Calculated properties

Ca3Ga2Si3O12 (space group Ia-3d, #230) (temperature: 600) was studied in Boltzmann equation in PET-MAD, on a structure that the potential relaxed and DFT didn't, where its ratio of coherences' conductivity κ_C to total lattice thermal conductivity at 600 K (Boltzmann equation, machine-learned force field) equals 30.95 %, its relative weight of the four-phonon channel in the scattering of phonons that carry heat, from MLIP-based Boltzmann transport at 600 K equals 6.4 %, its κ-weighted median phonon MFP (MLIP, BTE, 600 K) equals 25.7 nm, its phonon thermal conductivity along a at 600 K from the BTE with MLIP force constants equals 4.38 W m-1 K-1, its MLIP-based phonon thermal conductivity in the b direction at 600 K from Boltzmann transport theory equals 4.38 W m-1 K-1 and its phonon thermal conductivity along the c axis at 600 K from the BTE with an ML potential equals 4.38 W m-1 K-1.
Within Boltzmann equation in PET-MAD, on a structure that the potential relaxed and DFT didn't, Ba2LaLuAl2O8 (space group P21, #4) (temperature: 600) is found to have a ratio of coherences' conductivity κ_C to total lattice thermal conductivity at 600 K (Boltzmann equation, machine-learned force field) of 60.03 %, a relative weight of the four-phonon channel in the scattering of phonons that carry heat, from MLIP-based Boltzmann transport at 600 K of 13.1 %, a κ-weighted median phonon MFP (MLIP, BTE, 600 K) of 3.4 nm, a phonon thermal conductivity along a at 600 K from the BTE with MLIP force constants of 0.98 W m-1 K-1, a MLIP-based phonon thermal conductivity in the b direction at 600 K from Boltzmann transport theory of 0.99 W m-1 K-1 and a phonon thermal conductivity along the c axis at 600 K from the BTE with an ML potential of 1.14 W m-1 K-1.
Al2SiO5 (space group I41/amd, #141) (temperature: 600) was studied in Boltzmann equation in PET-MAD, on a structure that the potential relaxed and DFT didn't, where its ratio of coherences' conductivity κ_C to total lattice thermal conductivity at 600 K (Boltzmann equation, machine-learned force field) equals 16.98 %, its relative weight of the four-phonon channel in the scattering of phonons that carry heat, from MLIP-based Boltzmann transport at 600 K equals 11.4 %, its κ-weighted median phonon MFP (MLIP, BTE, 600 K) equals 10.1 nm, its phonon thermal conductivity along a at 600 K from the BTE with MLIP force constants equals 10.32 W m-1 K-1, its MLIP-based phonon thermal conductivity in the b direction at 600 K from Boltzmann transport theory equals 10.32 W m-1 K-1 and its phonon thermal conductivity along the c axis at 600 K from the BTE with an ML potential equals 4.56 W m-1 K-1.
Within Boltzmann equation in PET-MAD, on a structure that the potential relaxed and DFT didn't, Ba7Sr2Al6O18 (space group Pnnm, #58) (temperature: 600) is found to have a ratio of coherences' conductivity κ_C to total lattice thermal conductivity at 600 K (Boltzmann equation, machine-learned force field) of 48.00 %, a relative weight of the four-phonon channel in the scattering of phonons that carry heat, from MLIP-based Boltzmann transport at 600 K of 11.0 %, a κ-weighted median phonon MFP (MLIP, BTE, 600 K) of 13.7 nm, a phonon thermal conductivity along a at 600 K from the BTE with MLIP force constants of 1.11 W m-1 K-1, a MLIP-based phonon thermal conductivity in the b direction at 600 K from Boltzmann transport theory of 1.23 W m-1 K-1 and a phonon thermal conductivity along the c axis at 600 K from the BTE with an ML potential of 1.05 W m-1 K-1.
silica (space group I-42d, #122) (temperature: 600) was studied in Boltzmann equation in PET-MAD, on a structure that the potential relaxed and DFT didn't, where its ratio of coherences' conductivity κ_C to total lattice thermal conductivity at 600 K (Boltzmann equation, machine-learned force field) equals 12.00 %, its relative weight of the four-phonon channel in the scattering of phonons that carry heat, from MLIP-based Boltzmann transport at 600 K equals 32.0 %, its κ-weighted median phonon MFP (MLIP, BTE, 600 K) equals 5.0 nm, its phonon thermal conductivity along a at 600 K from the BTE with MLIP force constants equals 6.87 W m-1 K-1, its MLIP-based phonon thermal conductivity in the b direction at 600 K from Boltzmann transport theory equals 6.87 W m-1 K-1 and its phonon thermal conductivity along the c axis at 600 K from the BTE with an ML potential equals 5.54 W m-1 K-1.